Calculated properties

Within FDTD, cubic perovskite SrNbO₃ (space group Pm3̄m) (thickness: 50) is found to have a luminous transmittance T_lum of 76.1 %, a solar transmittance of 44.4 % and a selectivity ratio T_lum/T_sol of 1.71.